1. Zn₄Fe₃ (space group C2/m): revPBE density of states within about 0.2 eV of the Fermi energy 0.549 states/eV per atom, degree of spin polarisation around E_F -29.86 %, largest on-site spin moment 2.270 μ_B
2. AlB2-type LuB₂, under biaxial strain of -1% in the (0001) plane: DFT (r2SCAN) density of states within about 0.2 eV of the Fermi energy 0.267 states/eV per atom, mean magnitude of the group velocity on the Fermi surface 7.244 10⁵ m/s, E_strained − E_unstrained 3.760 meV/atom, average in-plane stress (σ_xx + σ_yy)/2 (tensile > 0) -4.851 GPa
3. NiAs-type BiPt: DFT (r2SCAN) density of states within about 0.2 eV of the Fermi energy 0.452 states/eV per atom, mean magnitude of the group velocity on the Fermi surface 9.196 10⁵ m/s
4. Pb₂TiBeCa (space group P4/nmm): WC density of states within about 0.2 eV of the Fermi energy 0.979 states/eV per atom, largest on-site spin moment 0.001 μ_B
5. Sn₂AuRh (space group P3̄m1): DFT-PBE density of states within about 0.2 eV of the Fermi energy 0.470 states/eV per atom, mean magnitude of the group velocity on the Fermi surface 7.795 10⁵ m/s, G_Hill 33.12 GPa, polycrystalline Young's modulus (Hill) 89.74 GPa, elastic constant C11 132.9 GPa, elastic constant C12 93.42 GPa
6. Ni₆PtMn (space group Fm3̄m), under uniaxial strain of +1.5% in the [001] direction: DFT-PBEsol density of states within about 0.2 eV of the Fermi energy 1.228 states/eV per atom, largest on-site spin moment 3.435 μ_B, E_strained − E_unstrained 1.346 meV/atom, uniaxial stress (tension positive) 2.631 GPa
7. Ni₂Sr₃O₅ (space group Immm), under biaxial strain of +1.2% in the (100) plane: vdW-DF2 density of states within about 0.2 eV of the Fermi energy 0.501 states/eV per atom, degree of spin polarisation around E_F -61.78 %, largest on-site spin moment 0.498 μ_B, E_strained − E_unstrained 3.592 meV/atom, average in-plane stress (σ_xx + σ_yy)/2 (tensile > 0) 2.568 GPa
8. Hf₂N (space group P4₂/mnm): DFT (r2SCAN) density of states within about 0.2 eV of the Fermi energy 0.402 states/eV per atom
9. dhcp Al, initially P63/mmc: LAK density of states within about 0.2 eV of the Fermi energy 0.352 states/eV per atom, mean magnitude of the group velocity on the Fermi surface 14.00 10⁵ m/s, energy relative to fcc 17.87 meV/atom
10. SiCu₃ (space group Pm3̄m): DFT-PBE density of states within about 0.2 eV of the Fermi energy 0.301 states/eV per atom
11. CoCu (space group P-6m2): LAK density of states within about 0.2 eV of the Fermi energy 0.438 states/eV per atom, mean magnitude of the group velocity on the Fermi surface 5.668 10⁵ m/s, degree of spin polarisation around E_F -40.57 %, largest on-site spin moment 1.911 μ_B
12. CaPd2Si2 (space group I4/mmm), on the lattice of EuPd2Si2: DFT-PBEsol density of states within about 0.2 eV of the Fermi energy 0.518 states/eV per atom